harmonic transition-state theory on RPBE//rev-vdW-DF2 predicts that HCOOH(ads) → HCOO(ads) + H(ads) on Ru(10-15) with 1.2 nm⁻² of preadsorbed 2,3-dimethylbutadiene (1.69 nm² cell, dmbd: 2,3-dimethylbutadiene) has a log10 of the backward rate constant in s⁻¹ (300 °C, per site at unit coverages) of -0.6.
RPBE on rescaled r2SCAN geometries predicts that an unsupported Ø 0.82 nm nanowire with [001] axial orientation, made of TiSi [Pnma] (18 atoms per repeat, as Ti9Si9) has a density of states at the Fermi level of 0.563 states/(eV atom).
r2SCAN predicts that α-Ga2O3 (R-3c) doped with Ta on 6.25% of the Ga sites (2.6×10²¹ cm⁻³) (periodic array of neutral dopants, at the undoped r2SCAN lattice, no spin-orbit coupling) (remark: not checked against measurements; dopant states pin the Fermi level, so the carrier count is an estimate) has a magnetic moment per dopant of 1.69 μB, a magnetic moment on Ta of 1.18 μB and a magnetic moment on Ta's neighbors of 0.04 μB.
r2SCAN gives Rh on Mo's site in Mo3Si [Pm-3n] (rich limits set by the pure elements or spontaneous vacancies, ignoring other compounds) (remark: not checked against measurements) a solution energy (Mo-rich, Rh from bulk Rh) of 0.70 eV and a solution energy (Si-rich, Rh from bulk Rh) of 0.26 eV.
ωB97M-V//ωB97X-D3(BJ) predicts that gaseous La(NH2)(NEtMe)2 (name: amidobis(ethylmethylamido)lanthanum) (remark: not checked against measurements) has a vertical ionization energy of 7.17 eV, an adiabatic ionization energy of 6.48 eV, a vertical electron affinity of 0.05 eV, an adiabatic electron affinity of 0.22 eV and an anion vertical detachment energy of 0.36 eV.
HSE06 gives Al on Si's site next to Si on Hf's site in HfSiO4 [I41/amd] (charge 0, spin 1/2, about C1 symmetry, nucleus: Si with 4 O at 1.57 to 1.64 Å, 2.77 Å from the atom with the most spin) (remark: a lower, rearranged state exists; the isotropic part lacks core polarization) a principal ²⁹Si hyperfine value (smallest in size) of 15.3 MHz, a principal ²⁹Si hyperfine value (middle in size) of 16.3 MHz and a principal ²⁹Si hyperfine value (largest in size) of 17.6 MHz.
ωB97M-V/C-PCM//B3LYP-D4 gives the aqueous oxidation of the Si-As bond of SiH2(OH)-AsH2 (a cluster model of arsenic-doped silicon) by peracetic acid with HF (3 further explicit waters, etchant at 1 mol/L, its parts already together, an alternative to the lowest path found, multistep oxidation) (remark: this method missed its lab check; rough, as a constrained structure stands in for a saddle) a Gibbs energy barrier at 25 °C (largest rise from the reactants or any minimum reached first) of 89.7 kJ/mol.
HISS predicts that H_{i}–V_{O} in alpha-quartz SiO2 (net spin 0 μB at charge +3 and 1 μB at charge +2) (remark: one charge is never the lowest (negative U); the pair isn't bound at some charges; an unsure charge correction; such values missed their lab check) has a relaxation energy (charge +3, from the geometry of charge +2) of 2.21 eV, a Huang Rhys factor (charge +3, from the geometry of charge +2) of 67, an effective phonon energy (charge +3, along the +3/+2 configuration coordinate) of 29 meV, a relaxation energy (charge +2, from the geometry of charge +3) of 2.64 eV, a Huang Rhys factor (charge +2, from the geometry of charge +3) of 64 and an effective phonon energy (charge +2, along the +3/+2 configuration coordinate) of 37 meV.
optB86b-vdW gives a bilayer of H-WSeTe (Te-W-Se from the bottom) on H-WSeTe (Se-W-Te from the bottom) in AbA BcB stacking (sites lettered from the bottom, anions in capitals) (remark: not checked against measurements) a valence band maximum relative to the vacuum above of -5.452 eV and a conduction band minimum relative to the vacuum above of -4.208 eV.
DD-RSH-CAM predicts that Si_{i} in Al4Sb3As [P-43m] (an ordered alloy) (remark: a lower state may be missing; a further charge may be stable; this method missed its lab check) has a highest stable charge of 2 e.
harmonic transition-state theory on RPBE//rev-vdW-DF2 gives SiH3OCH(CH3)2* → SiH2OCH(CH3)2* + H* on Si/Ti-terminated Ti5Si3(0001) (remark: the program warned about an electronic state; the saddle has no imaginary mode on a rigid slab; the barrier may be too low, as DFT didn't follow the whole path; it probably has a faster way to split; the saddle is mainly another motion than the bond's breaking) a log10 of the forward rate constant in s⁻¹ (200 °C) of 9.0, a log10 of the forward rate constant in s⁻¹ (300 °C) of 9.7, a log10 of the forward rate constant in s⁻¹ (400 °C) of 10.2 and a log10 of the backward rate constant in s⁻¹ (300 °C, per site at unit coverages) of 1.0.
r2SCAN gives Sn_{In}–P_{In} in cubic InP [F-43m] (charge +1, atom: In with 4 P at 2.54 to 2.62 Å, 4.1 Å from the defect) a Bader charge of In (ground state) of 0.83 e and a change in the Bader charge of In (from the perfect crystal) of 0.01 e.
r2SCAN predicts that Si_{Ga}–Mg_{Ga} in wurtzite GaN (charge 0, C1 symmetry, local vibrational mode: the 7th highest of 9, in a phonon gap) (remark: its lab check passed, but had no case like this) has a harmonic wavenumber of 416 cm-1, a harmonic wavenumber (³⁰Si in place of ²⁸Si at the defect's Si) of 411 cm-1 and a harmonic wavenumber (²⁶Mg in place of ²⁴Mg at a nearby Mg) of 412 cm-1.
HSE06 gives B_{N} in hexagonal BN (at the measured lattice, charge -1, spin 1/2, about C3v symmetry, nucleus: B with 3 B at 1.57 Å, part of the defect and with the most spin) a quadrupole coupling eQVzz/h of ¹¹B of 4.54 MHz, a field-gradient asymmetry η of 0.00, a net spin on the atom (in its Voronoi cell) of 0.435 electrons, a net s spin on the atom (in its PAW sphere) of 0.013 electrons and a net p spin on the atom (in its PAW sphere) of 0.195 electrons.
ωB97M-V//r2SCAN+rVV10 gives the reaction Hf(OH)3* + F* → Hf vacancy + HfF(OH)3(g) at a top Hf atom (originally bonded to 6 F; already out on the surface, 6.3 Å from its lattice site) on fluorinated m-HfO2(-111) with 18.3 F/nm² (in a rebuilt form of the surface, 1.31 nm² cell) (remark: not checked against measurements; includes a rearrangement of the surface; the surface has many rebuilt forms, and lower ones may exist; the surface is metastable, as it has a lower form) a desorption energy of the etch product of 3.70 eV.
r2SCAN on HSE06 geometries gives Y_{Hf}–C_{O} in HfO2 [Pca2_1] (charge 0, spin 1/2, on the O site with 4 Hf at a mean 2.18 Å, about C1 symmetry, nucleus: C with 1 O at 1.44 Å, 3 Hf at 2.21 to 2.38 Å and 1 Y at 2.59 Å, part of the defect and with the most spin) (remark: the electron may be partly the host's own; in a test radical the isotropic part was over 25% off the all-electron value) an isotropic ¹³C hyperfine coupling a of 121 MHz and an axial ¹³C hyperfine coupling b (A∥ = a + 2b) of 66.6 MHz.